Computed values

[DFT-LDA] PbClI (space group P4/nmm), (100) surface, 14.2 Å film: electron affinity = 4.0 eV